First-principles data

- YbAu3Al7 [R-3c, No. 167]: r²SCAN electrons per atom (filled shells, Yb 5d) 2.2, band centre from the Fermi level (filled shells, Yb 5d) -3.26 eV, electrons per atom (filled shells, Yb 4f) 13.7, band centre from the Fermi level (filled shells, Yb 4f) -0.55 eV, electrons per atom (filled shells, Au 5d) 9.5, band centre from the Fermi level (filled shells, Au 5d) -6.03 eV
- C5H4N4O [P21/c, No. 14]: r2SCAN+rVV10 electrons per atom (filled shells, C 2p) 2.7, band centre from the valence band top (filled shells, C 2p) -4.90 eV, electrons per atom (filled shells, H 1s) 0.6, band centre from the valence band top (filled shells, H 1s) -6.03 eV, electrons per atom (filled shells, O 2p) 4.6, band centre from the valence band top (filled shells, O 2p) -4.17 eV
- NaGa(TeO3)2 [Pbca]: r²SCAN electrons per atom (filled shells, Ga 4s) 0.5, band centre from the valence band top (filled shells, Ga 4s) -6.38 eV, electrons per atom (filled shells, Ga 4p) 0.8, band centre from the valence band top (filled shells, Ga 4p) -4.37 eV, electrons per atom (filled shells, Te 5s) 1.4, band centre from the valence band top (filled shells, Te 5s) -8.11 eV
- Sr3EuN2Cl2 [Cm, No. 8]: r²SCAN electrons per atom (filled shells, Cl 3p) 5.7, band centre from the valence band top (filled shells, Cl 3p) -6.79 eV
- delta-oxovanadium(V) phosphate: r²SCAN electrons per atom (filled shells, V 3d) 2.9, band centre from the valence band top (filled shells, V 3d) -3.74 eV, electrons per atom (filled shells, P 3p) 1.0, band centre from the valence band top (filled shells, P 3p) -5.29 eV, electrons per atom (filled shells, O 2p) 4.8, band centre from the valence band top (filled shells, O 2p) -2.92 eV
- Rb2WOCl5 [I4mm]: r2SCAN+U+rVV10 electrons per atom (filled shells, Rb 4p) 6.0, band centre from the valence band top (filled shells, Rb 4p) -9.26 eV, electrons per atom (filled shells, W 5d) 3.6, band centre from the valence band top (filled shells, W 5d) -3.86 eV, electrons per atom (filled shells, O 2p) 4.6, band centre from the valence band top (filled shells, O 2p) -3.57 eV
- In3SnSe4 [I4/mmm, No. 139]: r2SCAN+rVV10 electrons per atom (filled shells, In 5s) 1.4, band centre from the Fermi level (filled shells, In 5s) -4.65 eV, electrons per atom (filled shells, In 5p) 1.4, electrons per atom (filled shells, Sn 5s) 1.8, band centre from the Fermi level (filled shells, Sn 5s) -6.25 eV, electrons per atom (filled shells, Sn 5p) 1.8
- MnIr2Ga4 [R-3m, No. 166]: r²SCAN electrons per atom (filled shells, Mn 3d) 5.6, band centre from the Fermi level (filled shells, Mn 3d) -3.17 eV, electrons per atom (filled shells, Ir 5d) 8.1, band centre from the Fermi level (filled shells, Ir 5d) -3.21 eV, electrons per atom (filled shells, Ga 4s) 1.0, band centre from the Fermi level (filled shells, Ga 4s) -7.56 eV
- La2Pd4GaSn [P-3m1, No. 164]: r²SCAN electrons per atom (filled shells, Ga 4s) 1.2, band centre from the Fermi level (filled shells, Ga 4s) -6.63 eV, electrons per atom (filled shells, Ga 4p) 2.1, band centre from the Fermi level (filled shells, Ga 4p) -2.66 eV, electrons per atom (filled shells, Sn 5s) 1.3, band centre from the Fermi level (filled shells, Sn 5s) -7.94 eV
- TiTa2Fe8Al [P3m1, No. 156]: r²SCAN electrons per atom (filled shells, Ti 3d) 2.9, band centre from the Fermi level (filled shells, Ti 3d) -2.11 eV, electrons per atom (filled shells, Ta 5d) 4.1, band centre from the Fermi level (filled shells, Ta 5d) -2.69 eV, electrons per atom (filled shells, Fe 3d) 6.8, band centre from the Fermi level (filled shells, Fe 3d) -2.60 eV
- In2UBr4F2 [C2/m, No. 12]: r2SCAN+rVV10 electrons per atom (filled shells, U 5f) 2.8, band centre from the valence band top (filled shells, U 5f) -1.11 eV, electrons per atom (filled shells, Br 4p) 5.3, band centre from the valence band top (filled shells, Br 4p) -2.91 eV, electrons per atom (filled shells, F 2p) 5.3, band centre from the valence band top (filled shells, F 2p) -5.65 eV
- (H3O)VF6 [P-1]: r2SCAN+rVV10 electrons per atom (filled shells, F 2p) 5.4, band centre from the valence band top (filled shells, F 2p) -1.58 eV
- Ba2SrV2O8 [R-3m]: r²SCAN electrons per atom (filled shells, Ba 5p) 5.9, band centre from the valence band top (filled shells, Ba 5p) -10.06 eV, electrons per atom (filled shells, V 3d) 3.0, band centre from the valence band top (filled shells, V 3d) -2.61 eV, electrons per atom (filled shells, O 2p) 5.0, band centre from the valence band top (filled shells, O 2p) -1.56 eV
- La12Ni6Ge [Im-3, No. 204]: r²SCAN electrons per atom (filled shells, La 5d) 2.3, band centre from the Fermi level (filled shells, La 5d) -1.67 eV, electrons per atom (filled shells, La 4f) 0.2, band centre from the Fermi level (filled shells, La 4f) -1.47 eV, electrons per atom (filled shells, Ni 3d) 8.8, band centre from the Fermi level (filled shells, Ni 3d) -2.15 eV
- La3CuSiSe7 [P63]: r2SCAN+rVV10 electrons per atom (filled shells, Se 4p) 4.6, band centre from the valence band top (filled shells, Se 4p) -2.37 eV
- Bi16Te3 [R-3m, No. 166]: r2SCAN+rVV10 electrons per atom (filled shells, Bi 6s) 1.9, band centre from the Fermi level (filled shells, Bi 6s) -10.94 eV, electrons per atom (filled shells, Bi 6p) 3.0, band centre from the Fermi level (filled shells, Bi 6p) -2.76 eV, electrons per atom (filled shells, Te 5s) 1.9, band centre from the Fermi level (filled shells, Te 5s) -11.58 eV
- BiCuP2Se6 [R-3, No. 148]: r2SCAN+rVV10 electrons per atom (filled shells, Se 4p) 4.4, band centre from the valence band top (filled shells, Se 4p) -2.73 eV
- TmScO2Te [P21/m]: r²SCAN electrons per atom (filled shells, Tm 5d) 1.4, band centre from the valence band top (filled shells, Tm 5d) -4.60 eV, electrons per atom (filled shells, Sc 3d) 1.3, band centre from the valence band top (filled shells, Sc 3d) -4.46 eV, electrons per atom (filled shells, O 2p) 4.9, band centre from the valence band top (filled shells, O 2p) -4.81 eV
- Ti2Ni-type Hf2Co: r²SCAN electrons per atom (filled shells, Hf 5d) 3.1, band centre from the Fermi level (filled shells, Hf 5d) -2.15 eV, electrons per atom (filled shells, Co 3d) 7.9, band centre from the Fermi level (filled shells, Co 3d) -1.80 eV
- C12H10MnN4O10 [C2/c]: r2SCAN+rVV10 electrons per atom (filled shells, N 2p) 3.3, band centre from the valence band top (filled shells, N 2p) -5.69 eV, electrons per atom (filled shells, H 1s) 0.5, band centre from the valence band top (filled shells, H 1s) -8.38 eV
- KInPaCl6 [P-31c, No. 163]: r2SCAN+rVV10 electrons per atom (filled shells, Pa 5f) 1.8, band centre from the valence band top (filled shells, Pa 5f) -1.57 eV, electrons per atom (filled shells, Cl 3p) 5.4, band centre from the valence band top (filled shells, Cl 3p) -4.10 eV
- BaCu3In3 [Pmmn, No. 59]: r²SCAN electrons per atom (filled shells, Ba 5p) 5.9, band centre from the Fermi level (filled shells, Ba 5p) -13.49 eV, electrons per atom (filled shells, Cu 3d) 9.8, band centre from the Fermi level (filled shells, Cu 3d) -2.99 eV, electrons per atom (filled shells, In 5s) 1.3, band centre from the Fermi level (filled shells, In 5s) -5.40 eV
- Ca2AlGeAs [P21/m, No. 11]: r²SCAN electrons per atom (filled shells, Al 3p) 2.1, electrons per atom (filled shells, Ge 4s) 1.4, band centre from the valence band top (filled shells, Ge 4s) -8.14 eV, electrons per atom (filled shells, Ge 4p) 3.7, band centre from the valence band top (filled shells, Ge 4p) -2.21 eV, electrons per atom (filled shells, As 4s) 1.7
- AgCSO3F3 (AgOTf) [R-3, No. 148]: r2SCAN+rVV10 electrons per atom (filled shells, Ag 4d) 9.9, band centre from the valence band top (filled shells, Ag 4d) -1.37 eV, electrons per atom (filled shells, C 2p) 1.4, band centre from the valence band top (filled shells, C 2p) -8.69 eV, electrons per atom (filled shells, S 3p) 1.4, band centre from the valence band top (filled shells, S 3p) -6.86 eV
- Ca2Ni4GaSn3 [P-4m2, No. 115]: r²SCAN electrons per atom (filled shells, Sn 5s) 1.5, band centre from the Fermi level (filled shells, Sn 5s) -7.76 eV, electrons per atom (filled shells, Sn 5p) 3.2, band centre from the Fermi level (filled shells, Sn 5p) -2.92 eV
- FeCo3 [P2/m, No. 10]: r²SCAN electrons per atom (filled shells, Fe 3d) 6.7, band centre from the Fermi level (filled shells, Fe 3d) -3.27 eV, electrons per atom (filled shells, Co 3d) 7.7, band centre from the Fermi level (filled shells, Co 3d) -3.21 eV
- K4Na2BiSb [P-6m2, No. 187]: r2SCAN+rVV10 electrons per atom (filled shells, Sb 5s) 1.8, band centre from the valence band top (filled shells, Sb 5s) -7.56 eV, electrons per atom (filled shells, Sb 5p) 4.8, band centre from the valence band top (filled shells, Sb 5p) -0.65 eV
- C8H12N2O3 [P21, No. 4]: r2SCAN+rVV10 electrons per atom (filled shells, N 2p) 3.6, band centre from the valence band top (filled shells, N 2p) -5.67 eV
- TaFeRuIr [Pmmm, No. 47]: r²SCAN electrons per atom (filled shells, Ir 5d) 8.0, band centre from the Fermi level (filled shells, Ir 5d) -3.50 eV
- ScPdAg [Cmcm]: r²SCAN electrons per atom (filled shells, Sc 3d) 1.8, band centre from the Fermi level (filled shells, Sc 3d) -2.28 eV, electrons per atom (filled shells, Pd 4d) 9.3, band centre from the Fermi level (filled shells, Pd 4d) -3.29 eV, electrons per atom (filled shells, Ag 4d) 9.8, band centre from the Fermi level (filled shells, Ag 4d) -5.34 eV
- FeNi5Pt2 [Pbam, No. 55]: r²SCAN electrons per atom (filled shells, Fe 3d) 6.5, band centre from the Fermi level (filled shells, Fe 3d) -3.71 eV, electrons per atom (filled shells, Ni 3d) 8.8, band centre from the Fermi level (filled shells, Ni 3d) -2.16 eV, electrons per atom (filled shells, Pt 5d) 9.1, band centre from the Fermi level (filled shells, Pt 5d) -4.01 eV
- Rb2TiTeSeS [C2/m, No. 12]: r2SCAN+rVV10 electrons per atom (filled shells, Te 5p) 4.8, band centre from the valence band top (filled shells, Te 5p) -0.87 eV, electrons per atom (filled shells, Se 4p) 4.8, band centre from the valence band top (filled shells, Se 4p) -2.35 eV, electrons per atom (filled shells, S 3p) 4.9, band centre from the valence band top (filled shells, S 3p) -1.83 eV